First-principles data

tetragonal Nb₅S₄ [I4/m] by r2SCAN+D4 => compression modulus 147 GPa
SrW4O12 [Im-3m] by PBEsol => compression modulus 241 GPa
monoclinic O₂Sc₅ [C2/m] by LDA => compression modulus 103 GPa
SrCa(O2)2 [C2/m] by r2SCAN+rVV10 => compression modulus 81 GPa
tetragonal AgTiZr [P4/nmm] by r²SCAN => compression modulus 111 GPa
tetragonal AgGaPd₂ [P4/mmm] by r²SCAN => compression modulus 145 GPa
Pr3Co2Sn7 [Cmmm] by r²SCAN => compression modulus 79 GPa
rhombohedral BiNi₂O₆Pb [R3] by r2SCAN+U => compression modulus 140 GPa
orthorhombic Pd₅Y₂Zn₅ [Pmmm] by r²SCAN => compression modulus 122 GPa
Ag2CuTaTe4 [P-42m] by r2SCAN+rVV10 => compression modulus 27 GPa
triclinic Al₇O₄₈Si₁₆Y [P1] by r2SCAN+rVV10 => compression modulus 60 GPa
Cu4Hg8PtGa3S16 [I-4] by r²SCAN => compression modulus 70 GPa
Li24Nb7VO32 [R3m] by r²SCAN => compression modulus 103 GPa
trigonal O₁₄Rb₃V₅ [P31m] by r²SCAN => compression modulus 42 GPa
tetragonal Ag₂GaInS₄ [I4̄] by r2SCAN+rVV10 => compression modulus 67 GPa
rhombohedral CrF₆Rb [R3̄] by r2SCAN+U => compression modulus 18 GPa